First-principles data

r²SCAN run on TiPdPb (space group I-4c2) finished: mass density = 10.02 g/cm³, energy relative to the most stable decomposition products = 100 meV atom⁻¹, cohesive energy = 4.15 eV atom⁻¹, density of states at the Fermi level = 0.41 per eV per atom
r²SCAN run on Ac₃Os (space group Fddd) finished: mass density = 8.64 g/cm³, cohesive energy = 4.75 eV atom⁻¹, density of states at the Fermi level = 0.815 per eV per atom